Simulation summary

GeSi6C [R3m] by r2SCAN meta-GGA → mean density of states in a window of roughly ±0.4 eV centred on EF 0.043 states/eV per atom
Ag2Zn2AlGaTe6 [P1] by DFT-LDA (remark: doubtful: it includes the strain energy of another functional's geometry) → ΔE_mix vs. Cm AgZnGaTe3 and Cm AgZnAlTe3 0.786 meV/atom
Ta2MoAl8Ni [P3m1] by DFT-LDA → mean density of states in a window of roughly ±0.4 eV centred on EF 0.338 states/eV per atom
Mg2Si [Fm-3m], Nb substituting for Mg, 6.25% Nb by mTASK → total spin magnetic moment of the cell 3.007 Bohr magnetons, max. atomic spin moment ms 1.742 Bohr magnetons
CuZn8 [I4/mmm], (110) surface, 11.4 Å film by r2SCAN meta-GGA → average nearest-neighbor distance ⟨dNN⟩ 2.644 angstrom, height difference between the highest and lowest nuclei in the film 9.409 angstrom, shortest interatomic contact 2.624 angstrom
CaRhAsF [P4/nmm], neutral v_{As} center, 32 atoms per supercell, pure elements as reference by DFT (PBEsol) → energy of formation 1.72 eV
L12 VCo3, As_{Co} center, sublattice concentration 1/24 by PET-OMat-S (machine-learned potential) → energy of substitution -0.06 eV
KHgC2N2I [Cmcm], In substituting for Hg, 1 in 6 by DFT (PBEsol) → energy of substitution 1.08 eV